Calculated properties

| Crystal | Symmetry | System | Functional | Result |
|---|---|---|---|---|
| La2CuN | Cmcm | - | r2SCAN | ⟨q_Bader⟩(La) 1.39 e; ⟨q_Bader⟩(Cu) -0.96 e; ⟨q_Bader⟩(N) -1.81 e |
| GaMg2N4Ta | Pmn21 | - | r2SCAN shifted to the HSE06 gap | refractive index at 589 nm for light polarized along a 2.30; b-axis refractive index at 589 nm 2.23; index of refraction along c at a wavelength of 589 nm 2.32 |
| O16PdRh3Sr8 | I-4 | - | r2SCAN | formation energy per atom -2.17 eV/atom |
| cubic pyrochlore Bi2O7Ti2 | - | - | r2SCAN | bulk modulus B 190 GPa |
| Ba2LaSe5Sn | Cmc21 | - | r2SCAN+rVV10 | Ba 5p electron count per atom (filled states) 6.0; mean energy of the filled barium 5p states measured from the Fermi level -13.86 eV; La 5d electron count per atom (filled states) 1.8; La 4f electron count per atom (filled states) 0.2; mean energy of the filled lanthanum 4f states measured from the Fermi level -2.38 eV; Sn 5s electron count per atom (filled states) 1.5 |
| Co3Ni7 | Amm2 | - | r2SCAN | Co 3d partial density of states at the Fermi level per eV per Co atom 0.78; Ni 3d partial density of states at the Fermi level per eV per Ni atom 0.74 |
| CNa3NiO7P | P21/m | - | r2SCAN+U | Vzz at the Ni nucleus 2.62 ×10²¹ V/m²; EFG asymmetry parameter η at the Ni site 0.32; modulus of the nickel nuclear quadrupole coupling e²Qq/h 10.3 MHz; frequency of the uppermost Ni NQR line 5.23 MHz; Vzz at the C nucleus 3.00 ×10²¹ V/m²; EFG asymmetry parameter η at the C site 0.06 |
| Pd6Pt2Cu | C2/m | - | r2SCAN | ⟨q_Bader⟩(Pd) 0.00 e; ⟨q_Bader⟩(Pt) -0.14 e; ⟨q_Bader⟩(Cu) 0.30 e |
| C7H12CuN5S3 | P21/m | - | r2SCAN+rVV10 | hole mass mh at 2 degrees from [101] 8.4 mₑ; mh* (∥ b) 20 mₑ |
| Ba2Cl6Cu | P21/c | - | r2SCAN+U+rVV10 | μ0M 0.048 T |
| HSi3Y5 | P63/mcm | - | r2SCAN | stiffness coefficient c11 179 GPa; stiffness coefficient c12 51.7 GPa; stiffness coefficient c13 35.6 GPa; stiffness coefficient c33 134 GPa; stiffness coefficient c44 59.6 GPa |
| LaMn2Si2Y | P4mm | - | r2SCAN | La 5d partial density of states at the Fermi level per eV per La atom 0.79; La 4f partial density of states at the Fermi level per eV per La atom 0.076; Y 4d partial density of states at the Fermi level per eV per Y atom 0.60; Mn 3d partial density of states at the Fermi level per eV per Mn atom 0.60; Si 3p partial density of states at the Fermi level per eV per Si atom 0.080 |
| Bi2FeHf2Pd | I-42d | 57Fe Mössbauer spectrum | r2SCAN | Fe Mössbauer isomer shift with respect to α-iron 0.23 mm/s; QS(Fe) 0.06 mm/s; Vzz at the Fe nucleus 0.37 ×10²¹ V/m²; EFG asymmetry parameter η at the Fe site 0.00 |
| Y4NiMn3O12 | P-1 | - | r2SCAN+U | net spin moment 0.65 Bohr magnetons per atom |
| NbNiRh | Amm2 | - | r2SCAN | L* value 80; color coordinate a* 2; color parameter b* -1; chroma C* 2 |
| Au2CuMn | P4/mmm | - | r2SCAN | magnetic moment at the Mn site 4.19 μ_B; magnetic moment at the Au site 0.06 μ_B |
| O6OsYb2Zn | C2/m | - | r2SCAN | bulk modulus B 165 GPa |
| Au2Mg3Pb | P4/mmm | - | r2SCAN | first-neighbor distance r(Mg–Au) 2.83 Å; shortest Pb–Pb distance 3.31 Å |
| LiYI4 | P2/m | - | r2SCAN+rVV10 | hole mass mh at 16 degrees from [101] 0.62 mₑ; hole mass mh at 15 degrees from [10−1] 2.0 mₑ; mh* (∥ b) 7.6 mₑ |
| BaAu3 | R-3m | - | r2SCAN | volume 26.3 Å^3/atom |
| C6H11NO4 | C2 | - | r2SCAN+rVV10 | formation energy relative to the convex hull 137 meV per atom; cohesive energy 4.52 eV/atom; ρ_calc 1.50 g/cm3 |
| ordered Rb0.5K0.5TlBr2 | P2/m | - | r2SCAN+rVV10 | ⟨q_Bader⟩(Rb) 0.83 e; ⟨q_Bader⟩(K) 0.84 e; ⟨q_Bader⟩(Tl) 0.67 e; ⟨q_Bader⟩(Br) -0.75 e |
| Y4CPS2 | P2/m | - | r2SCAN | first-neighbor distance r(Y–C) 2.56 Å; first-neighbor distance r(Y–P) 2.72 Å; first-neighbor distance r(Y–S) 2.77 Å |
| C5H11Cl2O3V | P-1 | - | r2SCAN+rVV10 | me* at 6° from c 32 mₑ |